Computed values

Crystal, Symmetry, Method, Result
trigonal KLiRhF6, P312, r²SCAN, basal-plane hole effective mass 17 m₀; hole effective mass along c 38 m₀
tetragonal CaAg2V4O12, P4/nbm, r²SCAN, basal-plane hole effective mass 5.5 m₀; hole effective mass along c 4.9 m₀
trigonal FrPtAtO6, P312, r²SCAN, basal-plane hole effective mass 3.2 m₀; hole effective mass along c 10 m₀
monoclinic Rb2KYCl6, P21/c, r²SCAN+rVV10, b-axis hole effective mass 17 m₀; hole effective mass at 2° from the c* axis 18 m₀; effective mass of holes at 2° to the a-axis 35 m₀
triclinic Cs4PoO4, P-1, r²SCAN+rVV10, hole effective mass at 12° from [1−1−1] 11 m₀; hole effective mass at 10° from [1−11] 22 m₀
monoclinic (NH4)2HAsO4, P21/c, r²SCAN+rVV10, b-axis hole effective mass 18 m₀; m_h* (10° from c) 20 m₀; hole effective mass at 10° from the normal to the bc plane 28 m₀
tetragonal Cs3PaSe8, I-42m, r²SCAN+rVV10, basal-plane hole effective mass 1.4 m₀; hole effective mass along c 1.9 m₀
monoclinic SrTi(PO4)2, C2/c, r²SCAN, b-axis hole effective mass 2.7 m₀; hole effective mass at 25° from the c* axis 3.3 m₀; effective mass of holes at 25° to the a-axis 20 m₀